Simulation summary

Q: What does DFT-r2SCAN give for an argon interstitial defect (Ar_{i}) in bixbyite Y2O3 (remark: this charge state isn't settled)?
A: The minimum Ar–O interatomic distance in charge state -1 is 2.53 Å and the minimum Ar–O interatomic distance in charge state -2 is 2.52 Å.

Q: What does DFT-HSE06 give for an argon interstitial defect (Ar_{i}) in anatase TiO2 (space group I4_1/amd, #141)?
A: The minimum Ar–O interatomic distance in charge state 0 is 2.37 Å.

Q: What does DFT-r2SCAN give for interstitial Ar in α-NbO2 (space group I41/a) (remark: this charge state isn't settled)?
A: The minimum Ar–O interatomic distance in charge state +2 is 2.35 Å and the minimum Ar–O interatomic distance in charge state -2 is 2.39 Å.

Task: estimate the DD-RSH-CAM result for an argon interstitial defect (Ar_{i}) in rhombohedral BaTiO3 (remark: the guest may have taken a host atom's site).
Answer: minimum Ar–O interatomic distance in charge state +3 2.38 Å, minimum Ar–O interatomic distance in charge state +2 2.33 Å and minimum Ar–Ti interatomic distance in charge state 0 2.46 Å